WTi2VSi4 (Pmm2), -2.25% biaxial strain in the (001) plane, other dimensions held by SevenNet-l3i5 (machine-learned potential) (remark: doubtful: it relaxed to a cell whose proportions differ from the given one's by over 8%) => strain energy E$_{s}$ 21.48 meV per atom, average in-plane stress (σ$_{xx}$ + σ$_{yy}$)/2 (tensile > 0) -11.24 GPa
hexagonal LuGaO$_{3}$ (P6$_{3}$/mmc, #194), -3.6% axial strain along [1-100] at fixed cross-section by MACE-MPA-0+D3(BJ) (machine-learned potential) => strain energy E$_{s}$ 12.39 meV per atom, uniaxial stress (+ tensile, − compressive) -9.468 GPa
Ti (Fm-3m), -1.5% biaxial strain in the (110) plane by EAM (force field) => strain energy E$_{s}$ 4.732 meV per atom, average in-plane stress (σ$_{xx}$ + σ$_{yy}$)/2 (tensile > 0) -2.763 GPa
cubic Ni$_{2}$AgSn (Fm-3m, #225), +1.5% [111] uniaxial strain by PET-MAD-S 1.6 (machine-learned potential) => strain energy E$_{s}$ 1.488 meV per atom, uniaxial stress (+ tensile, − compressive) 2.131 GPa
trigonal PbSi$_{5}$C$_{6}$ (P3m1, #156), +1.6% equibiaxial strain in (10-10), other strain components zero by PET-MAD-S 1.6 (machine-learned potential) => strain energy E$_{s}$ 8.821 meV per atom, average in-plane stress (σ$_{xx}$ + σ$_{yy}$)/2 (tensile > 0) 7.178 GPa
trigonal Hf$_{2}$ZrSe$_{6}$ (P-3m1, #164), biaxially strained by -1.2% in the (0001) plane by PBE+D3(BJ) => strain energy E$_{s}$ 3.350 meV per atom, average in-plane stress (σ$_{xx}$ + σ$_{yy}$)/2 (tensile > 0) -1.744 GPa
tetragonal Fe$_{2}$Co$_{3}$Cu$_{3}$ (P4mm, #99), biaxially strained by +3.6% in the (001) plane by SevenNet-0 (machine-learned potential) => strain energy E$_{s}$ 9.335 meV per atom, average in-plane stress (σ$_{xx}$ + σ$_{yy}$)/2 (tensile > 0) 3.268 GPa
tetragonal ordered Mg$_{0.5}$Zn$_{0.5}$Cl$_{2}$ (P-4m2, #115), +1% [110] uniaxial strain by rev-vdW-DF2 => strain energy E$_{s}$ 0.075 meV per atom, uniaxial stress (+ tensile, − compressive) 0.127 GPa
tetragonal ordered Ga$_{0.5}$Al$_{0.5}$P (P-4m2, #115), +1.5% equibiaxial strain in (001), other strain components zero by RPBE => strain energy E$_{s}$ 5.149 meV per atom, average in-plane stress (σ$_{xx}$ + σ$_{yy}$)/2 (tensile > 0) 2.467 GPa
trigonal TiCrN$_{2}$ (P-3m1, #164), biaxially strained by -1% in the (0001) plane by PET-OMat-S (machine-learned potential) => strain energy E$_{s}$ 2.455 meV per atom, average in-plane stress (σ$_{xx}$ + σ$_{yy}$)/2 (tensile > 0) -4.310 GPa
Na2TaBiO6 (P4/mmm), +2% uniaxial strain along [100], other dimensions held by DFT-PBE => strain energy E$_{s}$ 4.901 meV per atom, uniaxial stress (+ tensile, − compressive) 5.896 GPa
W3GeSi5 (Fmm2), +4.5% biaxial strain in the (001) plane, other dimensions held by DFT-PBEsol => strain energy E$_{s}$ 84.11 meV per atom, average in-plane stress (σ$_{xx}$ + σ$_{yy}$)/2 (tensile > 0) 19.77 GPa
rhombohedral Sc$_{2}$CO (R-3m, #166), biaxially strained by +0.8% in the (0001) plane by MACE-MPA-0 (machine-learned potential) => strain energy E$_{s}$ 2.061 meV per atom, average in-plane stress (σ$_{xx}$ + σ$_{yy}$)/2 (tensile > 0) 3.382 GPa
BeMg3Hg3S7 (R3m), +1.5% biaxial strain in the (0001) plane by PET-OMAD-S (machine-learned potential) => strain energy E$_{s}$ 2.652 meV per atom, average in-plane stress (σ$_{xx}$ + σ$_{yy}$)/2 (tensile > 0) 1.252 GPa
trigonal In$_{5}$GaSe$_{5}$S (P3m1, #156), +1.5% [1-100] uniaxial strain by PBE+D3(BJ) => strain energy E$_{s}$ 1.108 meV per atom, uniaxial stress (+ tensile, − compressive) 0.852 GPa
tetragonal K$_{2}$SbNbO$_{6}$ (P4/mmm, #123), biaxially strained by -2.4% in the (001) plane by PET-OMAD-S (machine-learned potential) => strain energy E$_{s}$ 19.96 meV per atom, average in-plane stress (σ$_{xx}$ + σ$_{yy}$)/2 (tensile > 0) -11.17 GPa
V2O5 (P-1), +3% biaxial strain in the (100) plane, other dimensions held by PET-MAD-S 1.6+D3(BJ) (machine-learned potential) => strain energy E$_{s}$ 21.27 meV per atom, average in-plane stress (σ$_{xx}$ + σ$_{yy}$)/2 (tensile > 0) 8.418 GPa
rhombohedral Ga2AsBr (R3m), ε_biax = +1% in the (0001) plane, all other strains zero by DFT (LDA) => strain energy E$_{s}$ 1.547 meV per atom, average in-plane stress (σ$_{xx}$ + σ$_{yy}$)/2 (tensile > 0) 0.921 GPa
2H-SiC (P63mc), +1.5% biaxial strain in the (0001) plane, other dimensions held by DFT-r2SCAN => strain energy E$_{s}$ 8.289 meV per atom, average in-plane stress (σ$_{xx}$ + σ$_{yy}$)/2 (tensile > 0) 8.933 GPa
LiCl (P63mc), +1.6% uniaxial strain along [0001], other dimensions held by DFT-PBE => strain energy E$_{s}$ 0.445 meV per atom, uniaxial stress (+ tensile, − compressive) 0.600 GPa
jadeite (NaAlSi$_{2}$O$_{6}$) (C2/c, #15), biaxially strained by -0.75% in the (001) plane by PET-OMat-S+D3(BJ) (machine-learned potential) => strain energy E$_{s}$ 0.924 meV per atom, average in-plane stress (σ$_{xx}$ + σ$_{yy}$)/2 (tensile > 0) -2.037 GPa
trigonal GeSi$_{4}$C (P3m1, #156), biaxially strained by -1% in the (0001) plane by MACE-MPA-0 (machine-learned potential) => strain energy E$_{s}$ 1.381 meV per atom, average in-plane stress (σ$_{xx}$ + σ$_{yy}$)/2 (tensile > 0) -1.252 GPa
rhombohedral ordered In$_{0.8}$Al$_{0.2}$P$_{0.4}$Sb$_{0.6}$ (R3m, #160), biaxially strained by +0.75% in the (0001) plane by DFT (LDA) => strain energy E$_{s}$ 1.102 meV per atom, average in-plane stress (σ$_{xx}$ + σ$_{yy}$)/2 (tensile > 0) 0.805 GPa
rhombohedral CuInC$_{2}$O$_{6}$ (R-3, #148), biaxially strained by +2.25% in the (0001) plane by SevenNet-l3i5 (machine-learned potential) => strain energy E$_{s}$ 6.492 meV per atom, average in-plane stress (σ$_{xx}$ + σ$_{yy}$)/2 (tensile > 0) 4.232 GPa
trigonal Ge$_{2}$BiGaTe$_{5}$ (P3m1, #156), biaxially strained by -1.5% in the (0001) plane by DFT (LDA) => strain energy E$_{s}$ 3.283 meV per atom, average in-plane stress (σ$_{xx}$ + σ$_{yy}$)/2 (tensile > 0) -1.268 GPa
monoclinic magnesium metasilicate (C2/m, #12), biaxially strained by +1.5% in the (100) plane by rigid-ion Morse (force field) => strain energy E$_{s}$ 4.125 meV per atom, average in-plane stress (σ$_{xx}$ + σ$_{yy}$)/2 (tensile > 0) 4.291 GPa
tetragonal Sr$_{4}$As$_{2}$O (I4/mmm, #139), -1.5% [110] uniaxial strain by PET-OMAD-S (machine-learned potential) => strain energy E$_{s}$ 1.678 meV per atom, uniaxial stress (+ tensile, − compressive) -1.338 GPa
monoclinic ordered Mo$_{0.5}$W$_{0.5}$S$_{2}$ (C2/m, #12), +1% equibiaxial strain in (100), other strain components zero by MACE-MPA-0+D3(BJ) (machine-learned potential) => strain energy E$_{s}$ 3.780 meV per atom, average in-plane stress (σ$_{xx}$ + σ$_{yy}$)/2 (tensile > 0) 3.284 GPa
CaCdF4 (R-3m), +2.25% biaxial strain in the (10-10) plane by PET-OMat-S (machine-learned potential) => strain energy E$_{s}$ 4.793 meV per atom, average in-plane stress (σ$_{xx}$ + σ$_{yy}$)/2 (tensile > 0) 2.432 GPa
trigonal ordered Mg$_{0.25}$Zn$_{0.75}$O (P3m1, #156), +4.5% axial strain along [0001] at fixed cross-section by DFT-PBEsol => strain energy E$_{s}$ 14.23 meV per atom, uniaxial stress (+ tensile, − compressive) 8.836 GPa
rhombohedral Li$_{8}$GeO$_{6}$ (R-3, #148), biaxially strained by +1.6% in the (0001) plane by rigid-ion Morse (force field) => strain energy E$_{s}$ 3.153 meV per atom, average in-plane stress (σ$_{xx}$ + σ$_{yy}$)/2 (tensile > 0) 3.733 GPa
hexagonal LuNi$_{5}$ (P6/mmm, #191), biaxially strained by +2.4% in the (11-20) plane by MACE-MPA-0 (machine-learned potential) => strain energy E$_{s}$ 13.13 meV per atom, average in-plane stress (σ$_{xx}$ + σ$_{yy}$)/2 (tensile > 0) 6.346 GPa